Computed values

| Compound | Symmetry | System | Theory | Remark | Result |
|---|---|---|---|---|---|
| trigonal V2N | P-31m | Os at an interstitial site | r²SCAN | not checked against measurements | Os defect formation energy (reference: elemental bulk Os) 5.45 eV |
| TaN | P-62m | Cd on N's site, rich limits set by the pure elements or spontaneous vacancies, ignoring other compounds | optB86b-vdW on r2SCAN geometries | not checked against measurements; may not be converged with the cell's size | solution energy of Cd under Ta-rich conditions, relative to bulk Cd 8.75 eV; solution energy of Cd under N-rich conditions, relative to bulk Cd 11.43 eV |
| tetragonal Ti2N | P42/mnm | substitutional Hf on the Ti site, rich limits set by the pure elements or spontaneous vacancies, ignoring other compounds | RPBE on r2SCAN geometries | not checked against measurements | solution energy of Hf under Ti-rich conditions, relative to bulk Hf 0.46 eV; solution energy of Hf under N-rich conditions, relative to bulk Hf -1.32 eV |
| Ag | Fm-3m | W on Ag's site | RPBE on r2SCAN geometries | not checked against measurements | W defect formation energy (reference: elemental bulk W) 3.50 eV |
| molybdenum interstitial in amorphous Ru46W28N26 | - | relaxed from the largest voids, mean over sites | PBEsol on r2SCAN geometries | not checked against measurements; a learned potential made the glass; an estimate, as the glass settled further at some sites | formation energy in the Mo-rich limit (bulk Mo reference) 0.06 eV |
| Mo3Si | Pm-3n | Al on Si's site, rich limits set by the pure elements or spontaneous vacancies, ignoring other compounds | optB86b-vdW on r2SCAN geometries | not checked against measurements | solution energy of Al under Mo-rich conditions, relative to bulk Al -0.98 eV; solution energy of Al under Si-rich conditions, relative to bulk Al 0.25 eV |
| titanium interstitial in amorphous Si3N4 | - | charge 0, mean over cells' lowest sites | PBEsol on r2SCAN geometries | not checked against measurements; a learned potential made the glass; the guest binds to a flaw of the glass in some cells; the glass settled further in some cells | formation energy in the Ti-rich limit (bulk Ti reference) -0.17 eV; solution energy relative to a free Ti atom -5.99 eV |
| ZrSi2 | Cmcm | interstitial Mo | r²SCAN | not checked against measurements | Mo defect formation energy (reference: elemental bulk Mo) 1.31 eV |